Simulation summary

harmonic transition-state theory on optB88-vdW//rev-vdW-DF2 predicts that the reaction Mo(CH2CHCH2)Cp(CO)2* + O* → Mo(CH2CHCH2)(CO)2* + cyclo[CH(O)CHCHCHCH]* on Mo(111) (remark: the same calculation in rev-vdW-DF2 missed its lab check on barriers; the barrier may be far too high, as the path may not begin at the reactant's lowest pose; only an estimate, as no saddle converged) has a log10(k_f/s⁻¹) at 200 °C, per site at unit coverages of -6.0, a log10(k_f/s⁻¹) at 300 °C, per site at unit coverages of -2.5, a log10(k_f/s⁻¹) at 400 °C, per site at unit coverages of 0.0 and a common logarithm of the rate constant of the back reaction in s⁻¹ per site, at 300 °C and unit coverages of 1.7.
harmonic transition-state theory on RPBE//rev-vdW-DF2 predicts that the dissociation of adsorbed H2O into OH* and H* on Ir(111) bearing 1.9 hexafluoroacetylacetonate per nm² (1.61 nm² cell, hfac: hexafluoroacetylacetonate) (remark: the layer rearranges into a higher form than its reference, and a lower one may exist; the reactant is unbound in this method, so this means little) has a log10 of the forward rate constant in s⁻¹ at 200 °C of 3.7, a log10 of the forward rate constant in s⁻¹ at 300 °C of 5.3 and a log10 of the forward rate constant in s⁻¹ at 400 °C of 6.5.
harmonic transition-state theory on optB88-vdW//rev-vdW-DF2 predicts that the reaction Al(CH3CH(CH2)CH3)(Me-amd)* → Al(CH3CH(CH2)CH3)* + Me-amd* on Al/Ru-terminated RuAl(110) (Me-amd: N,N'-dimethylacetamidinate) (remark: the same calculation in rev-vdW-DF2 missed its lab check on barriers) has a log10 of the forward rate constant in s⁻¹ at 200 °C of 8.2, a log10 of the forward rate constant in s⁻¹ at 300 °C of 8.8, a log10 of the forward rate constant in s⁻¹ at 400 °C of 9.3 and a common logarithm of the rate constant of the back reaction in s⁻¹ per site, at 300 °C and unit coverages of 10.8.
harmonic transition-state theory on r2SCAN+rVV10//rev-vdW-DF2 gives cyclo[C(CH2CH3)(SiI2)CHCHCHCH](ads) → EtCp(ads) + SiI2(ads) on NiSi(010) with Ni/Si termination (b < a < c setting) (remark: the same calculation in rev-vdW-DF2 missed its lab check on barriers; a lower path, on which other bonds change too, may exist; only an estimate, as no saddle converged) a log10 of the forward rate constant in s⁻¹ at 200 °C of -1.5, a log10 of the forward rate constant in s⁻¹ at 300 °C of 1.2, a log10 of the forward rate constant in s⁻¹ at 400 °C of 3.2 and a common logarithm of the rate constant of the back reaction in s⁻¹ per site, at 300 °C and unit coverages of -4.1.
harmonic transition-state theory on r2SCAN+rVV10//rev-vdW-DF2 gives splitting of Ni(CO)3* into co-products Ni(CO)2* and CO* on the (111) face of nickel (remark: the same calculation in rev-vdW-DF2 missed its lab check on barriers; no saddle was found on the path) a log10 of the forward rate constant in s⁻¹ at 200 °C of 11.8, a log10 of the forward rate constant in s⁻¹ at 300 °C of 12.0 and a log10 of the forward rate constant in s⁻¹ at 400 °C of 12.2.
harmonic transition-state theory on r2SCAN+rVV10//rev-vdW-DF2 predicts that Hf(NH3)Cl* → Hf(NH3)* + Cl* on Hf/N-terminated HfN(100) (remark: the same calculation in rev-vdW-DF2 missed its lab check on barriers) has a log10 of the forward rate constant in s⁻¹ at 200 °C of 5.2, a log10 of the forward rate constant in s⁻¹ at 300 °C of 6.4 and a log10 of the forward rate constant in s⁻¹ at 400 °C of 7.2.
harmonic transition-state theory on rev-vdW-DF2 predicts that the reaction Si2H6* → SiH3SiH2* + H* on Si-terminated tetragonal WSi2(112) precovered with 4.0 N(CH3)2 per nm² (1.24 nm² cell) (remark: this method missed its lab check on clean surfaces' barriers) has a log10 of the forward rate constant in s⁻¹ at 200 °C of 5.0, a log10 of the forward rate constant in s⁻¹ at 300 °C of 6.1, a log10 of the forward rate constant in s⁻¹ at 400 °C of 6.8, a common logarithm of the rate constant of the back reaction in s⁻¹ per site, at 300 °C and unit coverages of 1.6 and a log10 of the reactive sticking coefficient at 300 °C, neglecting site blocking by the layer of -6.6.
harmonic transition-state theory on optB88-vdW//rev-vdW-DF2 predicts that the reaction Sc(Me-amd)Cp2* → Sc(CH3NC(CH3)NCH2)Cp2* + H* on Al/Sc-terminated Al3Sc(111) precovered with 2.0 (Cp) per nm² (2.03 nm² cell, Me-amd: N,N'-dimethylacetamidinate) (remark: the same calculation in rev-vdW-DF2 missed its lab check on clean surfaces' barriers; may be too fast, as any rise to the separated fragments isn't counted) has a log10 of the forward rate constant in s⁻¹ at 200 °C of 1.4, a log10 of the forward rate constant in s⁻¹ at 300 °C of 3.2 and a log10 of the forward rate constant in s⁻¹ at 400 °C of 4.5.
harmonic transition-state theory on rev-vdW-DF2 predicts that the reaction Mo(PF3)* → Mo* + PF3* on Mo/Si-terminated tetragonal MoSi2(110) (remark: this method missed its lab check on barriers; a ligand is bound by another atom than usual; the saddle has no imaginary mode on a rigid slab) has a log10 of the forward rate constant in s⁻¹ at 200 °C of 10.5, a log10 of the forward rate constant in s⁻¹ at 300 °C of 10.9 and a log10 of the forward rate constant in s⁻¹ at 400 °C of 11.1.
harmonic transition-state theory on r2SCAN+rVV10//rev-vdW-DF2 predicts that splitting of CH3CH* into co-products CH3* and CH* on the (100) face of rhodium (remark: the same calculation in rev-vdW-DF2 missed its lab check on barriers) has a log10 of the forward rate constant in s⁻¹ at 200 °C of 2.7, a log10 of the forward rate constant in s⁻¹ at 300 °C of 4.6, a log10 of the forward rate constant in s⁻¹ at 400 °C of 5.8 and a common logarithm of the rate constant of the back reaction in s⁻¹ per site, at 300 °C and unit coverages of -0.8.
harmonic transition-state theory on optB88-vdW//rev-vdW-DF2 gives the reaction SiH2Cl2* → SiHCl2* + H* on Si-terminated Mo3Si(110) precovered with 3.0 CO per nm² (1.35 nm² cell) (remark: the same calculation in rev-vdW-DF2 missed its lab check on clean surfaces' barriers; an adsorbed state may be short-lived; it may split as it lands) a log10 of the forward rate constant in s⁻¹ at 200 °C of 11.7, a log10 of the forward rate constant in s⁻¹ at 300 °C of 12.0 and a log10 of the forward rate constant in s⁻¹ at 400 °C of 12.2.
harmonic transition-state theory on r2SCAN+rVV10//rev-vdW-DF2 gives the decomposition of TiCl4* to TiCl3* + Cl* over aluminum-terminated Al3Ti(110) with preadsorbed hydrogen (17.1 atoms/nm²) (1.4 nm² cell) (remark: the same calculation in rev-vdW-DF2 missed its lab check on clean surfaces' barriers; an adsorbed state may be short-lived; the search may have missed a lower arrangement of the layer; may be too fast, as any rise to the separated fragments isn't counted) a log10 of the forward rate constant in s⁻¹ at 200 °C of 9.7, a log10 of the forward rate constant in s⁻¹ at 300 °C of 10.1 and a log10 of the forward rate constant in s⁻¹ at 400 °C of 10.4.
harmonic transition-state theory on r2SCAN+rVV10//rev-vdW-DF2 predicts that the reaction SiH2Cl2* → SiHCl2* + H* on Si-terminated PtSi(011) (axes b < a < c) precovered with 4.4 PF3 per nm² (1.58 nm² cell) (remark: the same calculation in rev-vdW-DF2 missed its lab check on clean surfaces' barriers; the layer has a lower arrangement that the search missed; the barrier may be too high, as the path starts above the reactants' lowest state; the layer rearranges into a higher form than its reference, and a lower one may exist; the search may have missed a lower arrangement of the layer) has a log10 of the forward rate constant in s⁻¹ at 200 °C of 4.0, a log10 of the forward rate constant in s⁻¹ at 300 °C of 5.3, a log10 of the forward rate constant in s⁻¹ at 400 °C of 6.3 and a log10 of the reactive sticking coefficient at 300 °C, neglecting site blocking by the layer of -8.2.
harmonic transition-state theory on rev-vdW-DF2 predicts that the abstraction of one CH3CH(CH2)CH3 ligand from Al(CH3CH(CH2)CH3)3F* by IrF5* to yield Al(CH3CH(CH2)CH3)2F* and Ir(CH3CH(CH2)CH3)F5* on Al/Ir-terminated IrAl(110) (remark: this method missed its lab check on barriers; a bond is so stretched that an adsorbate may be little more than its pieces; the barrier may be far too high, as the path may not begin at the reactant's lowest pose; the path may not begin at the reactant's pose; only an estimate, as no saddle converged) has a log10(k_f/s⁻¹) at 200 °C, per site at unit coverages of 2.2, a log10(k_f/s⁻¹) at 300 °C, per site at unit coverages of 4.0, a log10(k_f/s⁻¹) at 400 °C, per site at unit coverages of 5.2 and a common logarithm of the rate constant of the back reaction in s⁻¹ per site, at 300 °C and unit coverages of -3.0.
harmonic transition-state theory on rev-vdW-DF2 predicts that the surface reaction N2H4(ads) → 2 NH2(ads) on Ru(10-15) with 1.8 preadsorbed Cp ligands per nm² (1.69 nm² cell) (remark: this method missed its lab check on clean surfaces' barriers) has a log10 of the forward rate constant in s⁻¹ at 200 °C of 11.7, a log10 of the forward rate constant in s⁻¹ at 300 °C of 12.0, a log10 of the forward rate constant in s⁻¹ at 400 °C of 12.2 and a common logarithm of the rate constant of the back reaction in s⁻¹ per site, at 300 °C and unit coverages of -9.7.
harmonic transition-state theory on RPBE//rev-vdW-DF2 predicts that the dissociation of adsorbed CH3CHI into adsorbed CH2CHI and H on Cu(111) (remark: only an estimate, as no saddle converged; further bonds break past the saddle) has a log10 of the forward rate constant in s⁻¹ at 200 °C of -2.3, a log10 of the forward rate constant in s⁻¹ at 300 °C of 0.3, a log10 of the forward rate constant in s⁻¹ at 400 °C of 2.2 and a common logarithm of the rate constant of the back reaction in s⁻¹ per site, at 300 °C and unit coverages of 3.4.
harmonic transition-state theory on RPBE//rev-vdW-DF2 gives the reaction CH3C(CH)O* → CH2C(CH)O* + H* on Al/Cu-terminated η2-CuAl(001) (axes b < c < a) a log10 of the forward rate constant in s⁻¹ at 200 °C of -3.2, a log10 of the forward rate constant in s⁻¹ at 300 °C of -0.5, a log10 of the forward rate constant in s⁻¹ at 400 °C of 1.3 and a common logarithm of the rate constant of the back reaction in s⁻¹ per site, at 300 °C and unit coverages of 4.8.
harmonic transition-state theory on rev-vdW-DF2 gives the reaction Co(tmeda)Cl2* → Co(tmeda)Cl* + Cl* on Si-terminated CoSi2(111) precovered with 2.7 N(CH3)2 per nm² (1.49 nm² cell, tmeda: tetramethylethylenediamine) (remark: this method missed its lab check on clean surfaces' barriers; a bond is so stretched that an adsorbate may be little more than its pieces; includes a transfer of charge that depends on the cell, and is probably overstated; only an estimate, as no saddle converged; may be too fast, as any rise to the separated fragments isn't counted) a log10 of the forward rate constant in s⁻¹ at 200 °C of 10.3, a log10 of the forward rate constant in s⁻¹ at 300 °C of 10.5 and a log10 of the forward rate constant in s⁻¹ at 400 °C of 10.7.
harmonic transition-state theory on rev-vdW-DF2 predicts that dissociation of adsorbed N2 into 2 N adatoms on the Al-terminated NiAl(100) surface (remark: this method missed its lab check on barriers) has a log10 of the forward rate constant in s⁻¹ at 200 °C of 3.9, a log10 of the forward rate constant in s⁻¹ at 300 °C of 5.5, a log10 of the forward rate constant in s⁻¹ at 400 °C of 6.6, a common logarithm of the rate constant of the back reaction in s⁻¹ per site, at 300 °C and unit coverages of -12.7 and a log10 of the reactive sticking coefficient at 300 °C of -2.6.
harmonic transition-state theory on optB88-vdW//rev-vdW-DF2 gives the reaction Zr(CH3)2Cp2* → Zr(CH3)Cp2* + CH3* on Si-terminated ZrSi2(021) (axes c < a < b) (remark: the same calculation in rev-vdW-DF2 missed its lab check on barriers; the saddle is mainly another motion than the bond's breaking) a log10 of the forward rate constant in s⁻¹ at 200 °C of 6.0, a log10 of the forward rate constant in s⁻¹ at 300 °C of 7.2, a log10 of the forward rate constant in s⁻¹ at 400 °C of 8.0, a common logarithm of the rate constant of the back reaction in s⁻¹ per site, at 300 °C and unit coverages of -1.7 and a log10 of the reactive sticking coefficient at 300 °C of -0.8.
harmonic transition-state theory on rev-vdW-DF2 gives the reaction AlCl3* → AlCl2* + Cl* on Al-terminated θ-CuAl2(001) precovered with 3.8 (Cp) per nm² (1.83 nm² cell) (remark: this method missed its lab check on clean surfaces' barriers; the surface itself rearranges; the layer rearranges into a higher form than its reference, and a lower one may exist; the search may have missed a lower arrangement of the layer; only an estimate, as no saddle converged; may be too fast, as any rise to the separated fragments isn't counted) a log10 of the forward rate constant in s⁻¹ at 200 °C of -3.3, a log10 of the forward rate constant in s⁻¹ at 300 °C of -0.7 and a log10 of the forward rate constant in s⁻¹ at 400 °C of 1.1.
harmonic transition-state theory on RPBE//rev-vdW-DF2 predicts that the reaction CH3CHCH* → CH3CCH* + H* on Si-terminated Mo5Si3(110) has a log10 of the forward rate constant in s⁻¹ at 200 °C of 5.4, a log10 of the forward rate constant in s⁻¹ at 300 °C of 6.7, a log10 of the forward rate constant in s⁻¹ at 400 °C of 7.6 and a common logarithm of the rate constant of the back reaction in s⁻¹ per site, at 300 °C and unit coverages of 3.5.
harmonic transition-state theory on r2SCAN+rVV10//rev-vdW-DF2 predicts that Al(N(CH3)2)3F(a) → Al(N(CH3)2)3(a) + F(a) on Al-terminated D0_23-type ZrAl3(110) (remark: the same calculation in rev-vdW-DF2 missed its lab check on barriers) has a log10 of the forward rate constant in s⁻¹ at 200 °C of 8.2, a log10 of the forward rate constant in s⁻¹ at 300 °C of 9.2, a log10 of the forward rate constant in s⁻¹ at 400 °C of 10.0 and a common logarithm of the rate constant of the back reaction in s⁻¹ per site, at 300 °C and unit coverages of 6.0.
harmonic transition-state theory on r2SCAN+rVV10//rev-vdW-DF2 predicts that AlI* → Al* + I* bond scission on Al/Co-terminated CoAl (110) pre-covered with 6.6 O nm⁻² (0.91 nm² cell) (remark: the same calculation in rev-vdW-DF2 missed its lab check on clean surfaces' barriers; the energy of spin polarization is rev-vdW-DF2's; the slab's lower magnetic state isn't used) has a log10 of the forward rate constant in s⁻¹ at 200 °C of 2.9, a log10 of the forward rate constant in s⁻¹ at 300 °C of 4.6, a log10 of the forward rate constant in s⁻¹ at 400 °C of 5.7 and a common logarithm of the rate constant of the back reaction in s⁻¹ per site, at 300 °C and unit coverages of 7.6.
harmonic transition-state theory on RPBE//rev-vdW-DF2 gives the reaction Ti(CH3)Cl3* → TiCl3* + CH3* on Al-terminated γ-TiAl(110) precovered with 3.7 CH3CH(CH2)CH3 per nm² (1.37 nm² cell) (remark: the layer rearranges into a higher form than its reference, and a lower one may exist; the saddle has no imaginary mode on a rigid slab; may include a further rebuilding of the surface; may be too fast, as any rise to the separated fragments isn't counted; the reactant is unbound in this method, so this means little) a log10 of the forward rate constant in s⁻¹ at 200 °C of 6.9, a log10 of the forward rate constant in s⁻¹ at 300 °C of 8.1 and a log10 of the forward rate constant in s⁻¹ at 400 °C of 8.9.
harmonic transition-state theory on r2SCAN+rVV10//rev-vdW-DF2 gives CH3CHCH* → CH3CCH* + H* on Si/Ti-terminated Ti5Si3(0001) (remark: the same calculation in rev-vdW-DF2 missed its lab check on barriers; run without spin, with rev-vdW-DF2's change with spin added; the program warned about an electronic state; no saddle, as the path falls straight to the products) a log10 of the forward rate constant in s⁻¹ at 200 °C of 12.8, a log10 of the forward rate constant in s⁻¹ at 300 °C of 12.7, a log10 of the forward rate constant in s⁻¹ at 400 °C of 12.6 and a common logarithm of the rate constant of the back reaction in s⁻¹ per site, at 300 °C and unit coverages of -5.6.
harmonic transition-state theory on RPBE//rev-vdW-DF2 predicts that the decomposition of Si3H8* to SiH3SiHSiH3* + H* over silicon-terminated NbSi2(10-12) with preadsorbed chlorine (9.1 atoms/nm²) (1.53 nm² cell) (remark: the surface itself rearranges; an adsorbed state may be short-lived; it may split as it lands; the layer has a lower arrangement that the search missed; the barrier may be too high, as the path starts above the reactants' lowest state; the layer rearranges into a higher form than its reference, and a lower one may exist; the search may have missed a lower arrangement of the layer; may include a further rebuilding of the surface; the reactant is unbound in this method, so this means little) has a log10 of the forward rate constant in s⁻¹ at 200 °C of -16.7, a log10 of the forward rate constant in s⁻¹ at 300 °C of -11.8 and a log10 of the forward rate constant in s⁻¹ at 400 °C of -8.3.